Simulation summary

the conversion of Rh(CO)* to CO* and Rh* on the oxygen-covered (7.9 atoms/nm²) (111) face of rhodium (lateral cell area: 1.01 nm²) was studied in rev-vdW-DF2 (remark: the layer rearranges into a higher form than its reference, and a lower one may exist; the search may have missed a lower arrangement of the layer), where its Rh-C distance in the transition state (breaking bond) equals 2.73 Å, its magnitude of the transition state's imaginary frequency (rigid slab) equals 37 cm-1, its net Bader charge on the adsorbate in the transition state equals 0.13 e and its zero-point correction to the forward barrier equals -0.03 eV. Within PBEsol + harmonic transition-state theory on rescaled RPBE geometries and vibrations, O hopping between interstitial positions in Ni (nickel) (Fm-3m, No. 225) (ferromagnetic state, at 1 bar H2O and 1 bar H2, dilute-solution approximation, ignoring compound formation) (remark: the same calculation in RPBE missed its lab check on diffusivities) is found to have a log10 of the permeability in atoms/(m s) (100 °C) of -29.9, a log10 of the permeability in atoms/(m s) (400 °C) of -7.4 and a log10 of the permeability in atoms/(m s) (800 °C) of 3.2. Within HSE06-D3(BJ)//r2SCAN+rVV10 with a ωB97M-V cluster correction, the reaction P(SiH3)3(g) → P(SiH3)2* + SiH3* (dissociative adsorption) at two bonded surface atoms (bare Si and bare Si) on otherwise H-terminated Si(110) (lateral cell area of 1.25 nm²) (remark: r2SCAN+rVV10 missed its lab check on barriers) is found to have an activation barrier (from the adsorbed state) of 0.29 eV, a transition-state energy (relative to the separated reactants) of -1.03 eV and a reverse barrier of 1.30 eV. Within DFT-PBEsol, the band of the antisymmetric Si-N stretch of NH bonded to two Si (one mode per cell) at the reacting site after the step N-H* + SiMe3(NMe2) → N-SiMe2(NMe2)* + CH4 on β-Si3N4(0001) with surface densities of 6.0 nm⁻² for NH2 and 6.0 nm⁻² for NH (A_cell = 1.5 nm²) (remark: not checked against measurements; the product may have lower forms) is found to have an infrared intensity (per cell, field normal to the surface) of 100 km/mol. the (113)[1-10] symmetric tilt grain boundary in C11b WSi2 was studied in DFT (r2SCAN) (remark: not checked against measurements), where its grain boundary energy equals 2.136 J/m² and its excess volume per area equals 0.48 Å. the magnesium–tantalum neutral-atom pair in isolation (lowest electronic state found, relative to the separated-atom limit) was studied in scalar-relativistic CCSD(T) (remark: not checked against measurements; lacks spin-orbit coupling, which matters here), where its interaction energy (1.5 Å apart) equals 15.70 eV, its interaction energy (1.6 Å apart) equals 11.38 eV, its interaction energy (1.8 Å apart) equals 6.164 eV, its interaction energy (2 Å apart) equals 3.001 eV, its interaction energy (2.4 Å apart) equals 0.443 eV and its interaction energy (2.6 Å apart) equals 0.033 eV. The reaction GaCl3* + PMe3(g) → GaCl3(PMe3)* at a top Ga atom (originally bonded to 3 O) on bare β-Ga2O3(010) (1.37 nm² cell) was studied in RPBE//r2SCAN+rVV10 (remark: not checked against measurements; a state may be metastable; the surface is metastable, as it has a lower form), where its reaction energy of the ligand's uptake equals -0.29 eV. Within r2SCAN + Boltzmann transport with a constant mean free path, the Ca-Ga compound CaGa2 (P63/mmc, No. 194) (r2SCAN-relaxed structure) (remark: not checked against measurements) is found to have a transverse orbital magnetoresistance Δρ/ρ (averaged over three axes, with field times mean free path at 100 T nm) of 2.0 %, a transverse orbital magnetoresistance Δρ/ρ (averaged over three axes, with field times mean free path at 1000 T nm) of 100 %, a longitudinal orbital magnetoresistance Δρ/ρ (averaged over three axes, with field times mean free path at 100 T nm) of 0.25 % and a longitudinal orbital magnetoresistance Δρ/ρ (averaged over three axes, with field times mean free path at 1000 T nm) of 5.6 %. outward diffusion of H at the Ni-terminated δ-Ni2Si(100) surface (axes b < a < c, 1.9 H atoms/nm², from its most stable site up to 2.15 Å deep to that on the surface, no tunneling) was studied in r2SCAN+rVV10 + harmonic transition-state theory on rescaled rev-vdW-DF2 geometries and vibrations (remark: not checked against measurements), where its log10 of the rate constant in s⁻¹ (200 °C) equals 11.4, its log10 of the rate constant in s⁻¹ (300 °C) equals 11.7 and its log10 of the rate constant in s⁻¹ (400 °C) equals 12.0. A Zn atom (bonded to 4 O; 3.69 Å from the defect) at an O vacancy holding two H (charge +2; as one H on metal and a hydroxyl; the missing O was bonded to 1 In and 3 Zn; nearest metals Zn at 1.9 Å, In at 1.9 Å, Zn at 2.0 Å, Zn at 3.1 Å and Zn at 3.2 Å) in InGaZnO4 in a low-density amorphous state at 4.75 g/cm³ was studied in LAK on r2SCAN geometries (remark: such values missed their lab check; a learned potential made the glass), where its quadrupole coupling C_Q of ⁶⁷Zn equals 39.1 MHz. Within PBEsol on HSE06 geometries, an O vacancy (charge 0; 0.6 Å into the amorphous Al2O3 from the interface; nearest its centre are Si at 1.5 Å, Al at 1.6 Å and O at 2.5 Å) in a stack of Al2O3 on SiO2 (both amorphous) (remark: atoms' shifts narrowly missed their lab check; one small model of the interface) is found to have an initial-state Al 2p binding-energy shift caused by the defect (one atom 3.6 Å from the defect's centre) of -0.10 eV, an initial-state Al 2p binding-energy shift caused by the defect (one atom 3.7 Å from the defect's centre, the lower in value of 2 sorts there) of -0.14 eV, an initial-state Al 2p binding-energy shift caused by the defect (one atom 3.7 Å from the defect's centre, the higher in value of 2 sorts there) of 0.14 eV and an initial-state O 1s binding-energy shift caused by the defect (one atom 3.8 Å from the defect's centre) of 0.01 eV. the product complex of the gas-phase ligand exchange IrCl(CO)3 + Al(CH3)3 → Ir(CH3)(CO)3 + Al(CH3)2Cl (singlet) was studied in ωB97X-D3(BJ), where its Al-Cl distance (bond that the reaction forms) equals 2.17 Å and its Al-Cl Mayer bond order (bond that the reaction forms) equals 1.00.